Q: What does DFT-LDA give for a neutral Mn-site vacancy (V_{Mn}) in rhombohedral MnNi2Al4 [R-3m] (periodic cell with 28 atoms)?
A: The density of states within about 0.4 eV of the Fermi energy is 0.498 states/eV per atom, the spin polarization around the Fermi energy is -35.03 %, the net spin magnetic moment per cell is 5.625 μB and the maximum local spin moment is 1.908 μB.

Q: What does r2SCAN+D3(BJ)-ATM give for a neutral O vacancy in Zr6N2O [Pnnm] (36-atom cell)?
A: The density of states within about 0.4 eV of the Fermi energy is 0.634 states/eV per atom.

Q: What does DFT-LDA give for VMo3N4 [P-6m2]?
A: The density of states within about 0.4 eV of the Fermi energy is 0.379 states/eV per atom.

Task: estimate the DFT-LDA result for Hf6CO2 [P-31m].
Answer: density of states within about 0.4 eV of the Fermi energy 0.746 states/eV per atom

Task: estimate the optB88-vdW result for a Si dopant on a Ge site (Si_{Ge}) in cubic Ni7Ge [Fm-3m] (substituted fraction x = 1/4).
Answer: density of states within about 0.4 eV of the Fermi energy 1.288 states/eV per atom, spin polarization around the Fermi energy -35.95 %, net spin magnetic moment per cell 9.743 μB and maximum local spin moment 0.516 μB

Task: estimate the r2SCAN+rVV10 result for a neutral S-site vacancy (V_{S}) (site 2 of 4) in monoclinic TaSn3S8 [P2/m] (periodic cell with 24 atoms).
Answer: density of states within about 0.4 eV of the Fermi energy 0.178 states/eV per atom

Task: estimate the r2SCAN-L result for a neutral Pt vacancy in ZrPtSe2Te2 [P-3m1] (24-atom cell).
Answer: density of states within about 0.4 eV of the Fermi energy 0.377 states/eV per atom

Task: estimate the r2SCAN meta-GGA result for orthorhombic Mg2YAg [Cmcm].
Answer: density of states within about 0.4 eV of the Fermi energy 0.588 states/eV per atom

Task: estimate the optB88-vdW result for monoclinic Y3Ag3Al8 [C2/m].
Answer: density of states within about 0.4 eV of the Fermi energy 0.353 states/eV per atom

Q: What does DFT-LDA give for trigonal VSnS2Se2 [P-3m1]?
A: The density of states within about 0.4 eV of the Fermi energy is 0.423 states/eV per atom, the spin polarization around the Fermi energy is 45.66 % and the maximum local spin moment is 0.932 μB.

Task: estimate the HISS result for Ge substituting for As (4-fold site) in CaPdAs2 [P21/m] (1 in 16).
Answer: density of states within about 0.4 eV of the Fermi energy 0.283 states/eV per atom

Q: What does r2SCAN meta-GGA give for a Fe dopant on a W site (Fe_{W}) in orthorhombic VWGeSi3 [Amm2] (substituted fraction x = 1/6)?
A: The density of states within about 0.4 eV of the Fermi energy is 0.316 states/eV per atom.

Q: What does MS-PBEl give for a neutral Ir vacancy (site 2 of 4) in Y3ZrIr8 [Cm] (36-atom cell) (remark: doubtful: the average over energy may be far from the value at the Fermi level itself, and can even change the other way)?
A: The density of states within about 0.4 eV of the Fermi energy is 0.740 states/eV per atom.

Q: What does v2-sregTM give for rhombohedral La8SbP3Te4 [R-3m]?
A: The density of states within about 0.4 eV of the Fermi energy is 0.427 states/eV per atom.

Q: What does r2SCAN meta-GGA give for Sb at a substitutional site (Sb_{Ru}) in ruthenium (substituted fraction x = 1/36)?
A: The density of states within about 0.4 eV of the Fermi energy is 0.821 states/eV per atom.

Task: estimate the r2SCAN+rVV10 result for cubic VIr3 [Pm-3m].
Answer: density of states within about 0.4 eV of the Fermi energy 0.576 states/eV per atom

Q: What does DFT (PBEsol) give for Ta3NbNi12 [Immm]?
A: The density of states within about 0.4 eV of the Fermi energy is 0.459 states/eV per atom and the excess enthalpy over a mechanical mixture of I4/mmm TaNi3 and I4/mmm NbNi3 is 0.052 meV/atom.

Task: estimate the DFT (PBEsol) result for a Na dopant on a Sr site (Na_{Sr}) in orthorhombic Sr2Zn7Al [C222] (substituted fraction x = 1/6).
Answer: density of states within about 0.4 eV of the Fermi energy 0.457 states/eV per atom

Q: What does r2SCAN meta-GGA give for a Mn dopant on an Ir site (Mn_{Ir}) in tetragonal IrCo2Al3 [P4/mmm] (substituted fraction x = 1/4)?
A: The density of states within about 0.4 eV of the Fermi energy is 0.383 states/eV per atom, the spin polarization around the Fermi energy is 21.71 %, the net spin magnetic moment per cell is 5.359 μB and the maximum local spin moment is 2.982 μB.

Task: estimate the r2SCAN+D3(BJ) result for 1T-titanium diselenide (remark: doubtful: the average over energy may be far from the value at the Fermi level itself, and can even change the other way).
Answer: density of states within about 0.4 eV of the Fermi energy 0.283 states/eV per atom

Task: estimate the HSE06 hybrid DFT result for hexagonal CeNiZn [P-62m].
Answer: density of states within about 0.4 eV of the Fermi energy 0.788 states/eV per atom

Q: What does r2SCAN meta-GGA give for a neutral Ti-site vacancy (v_{Ti}) (site 1 of 3) in monoclinic Ti4VO8 [C2/m] (periodic cell with 26 atoms)?
A: The density of states within about 0.4 eV of the Fermi energy is 0.226 states/eV per atom, the spin polarization around the Fermi energy is 25.74 % and the maximum local spin moment is 1.435 μB.

Task: estimate the HSE06 hybrid DFT result for Sb at a substitutional site (Sb_{Au}) in cubic gold [Im-3m] (substituted fraction x = 1/32).
Answer: density of states within about 0.4 eV of the Fermi energy 0.255 states/eV per atom

Task: estimate the r2SCAN meta-GGA result for a Zr dopant on an Y site (Zr_{Y}) in tetragonal YAl6 [P4/nbm] (substituted fraction x = 1/4).
Answer: density of states within about 0.4 eV of the Fermi energy 0.301 states/eV per atom